Computed values

formula	symmetry	theory	remark	energy of mixing from Sr2GaSbO6 and Ca2GaSbO6 in the I4/m structure [meV/atom]
SrCaGaSbO$_6$	I$\bar{4}$, #82	MACE-MPA-0 (machine-learned potential)	doubtful: the cell and its end members may not have kept one structure	3.214